At the r²SCAN+rVV10 level, the etch step (*N)2(*NH)ZrF + H2O(g) → (*N)2ZrF(OH)···*NH2 (H2O adding across the Zr-N back bond (to *NH); Zr in place of the reacting Si atom; the site also has a dative bond to *NH) on β-Si$_3$N$_4$(0001) with a mixed termination of 6.0 NH$_2$ nm⁻² and 6.0 NH nm⁻² (simulation cell of 1.50 nm²) shows a Zr-O distance at the transition state (a bond that the reaction forms) of 2.26 Å, a N-H distance at the transition state (a bond that the reaction forms) of 1.44 Å, an oxygen–hydrogen separation in the transition state for the bond that breaks of 1.10 Å and a lower limit for the imaginary reaction-coordinate frequency of the activated complex of 451 cm^-1.